At the r2SCAN meta-GGA level, the H_i^{0} defect in ordered Sc0.875Ga0.125N (No. 12) (vs. pure elements, 32 atoms/cell) shows a formation energy of 0.91 eV.

According to DFT-LDA, a neutral Ge-on-Si antisite in Ge4Si (I41/amd) (50-atom cell, Si-rich) (remark: doubtful: it includes the strain energy of another functional's geometry) has a formation energy of -0.09 eV.

According to PET-OMat-S (machine-learned potential), the S_Mo^{0} defect (site 1 of 2) in Mo2 S3 Se5 Ta2 (No. 156) (vs. pure elements, 36 atoms/cell) (remark: doubtful: it includes the strain energy of another functional's geometry) has a formation energy of 5.27 eV.

At the r2SCAN+SOC level, a neutral Al vacancy (next to 2 As and 2 Sb) in In3Al3As2Sb4 (Cm) (36-atom cell, from the pure elements) (remark: doubtful: it includes the strain energy of another functional's geometry) shows a formation energy of 2.32 eV.

At the r2SCAN meta-GGA level, the Ge_Au^{0} defect in Au2 Ba3 Ge4 (No. 12) (vs. pure elements, 27 atoms/cell) shows a formation energy of 0.53 eV.

According to r2SCAN meta-GGA, the F_i^{0} defect in Ir1 La1 O6 Sb1 (No. 149) (vs. pure elements, 27 atoms/cell) has a formation energy of -1.67 eV.

At the PET-OMAD-S (machine-learned potential) level, the Au_V^{0} defect in Au1 Ir1 V6 (No. 200) (vs. pure elements, 32 atoms/cell) shows a formation energy of 1.01 eV.

At the DFT (PBEsol) level, the Si_Pd^{0} defect (5-fold site) in Ir1 Pd3 Sc2 Si4 (No. 115) (vs. pure elements, 40 atoms/cell) shows a formation energy of 1.56 eV.

At the PET-OMAD-S (machine-learned potential) level, the V_Se^{0} defect (next to 5 Ca and 1 Sc) in Ca1 Sc1 Se2 (No. 129) (vs. pure elements, 32 atoms/cell) shows a formation energy of 4.24 eV.

According to r2SCAN meta-GGA, the N_i^{0} defect in Bi4 Rh1 (No. 12) (Rh-rich case, periodic cell with 30 atoms) has a formation energy of 2.05 eV.

At the r2SCAN+D3(BJ) level, a neutral Mg vacancy in MgSb4Te7 (P-3m1) (48-atom cell, from the pure elements) shows a formation energy of 2.35 eV.

According to vdW-DF2, the V_C^{0} defect (site 1 of 3) in C3 Cr2 N5 Ti6 (No. 1) (vs. pure elements, 32 atoms/cell) (remark: doubtful: it includes the strain energy of another functional's geometry) has a formation energy of 0.90 eV.

At the r2SCAN meta-GGA level, the V_N^{0} defect (site 10 of 16) in ordered Si1.25Ge1.75N4 (No. 1) (vs. pure elements, 28 atoms/cell) shows a formation energy of 3.94 eV.

According to PET-OMAD-S (machine-learned potential), the V_Se^{0} defect (site 8 of 9) in Hf4 S1 Se9 Ta1 (No. 1) (vs. pure elements, 30 atoms/cell) (remark: doubtful: it includes the strain energy of another functional's geometry) has a formation energy of 2.69 eV.

At the AM05 level, the Fe_Ga^{0} defect in Al1 Fe1 Ga1 (No. 107) (vs. pure elements, 27 atoms/cell) (remark: doubtful: it includes the strain energy of another functional's geometry) shows a formation energy of 0.95 eV.

At the HSE06 hybrid DFT level, the O_i^{0} defect in anti-CdCl2-type Y2C (C-rich case, periodic cell with 36 atoms) (remark: doubtful: it includes the strain energy of another functional's geometry) shows a formation energy of -5.83 eV.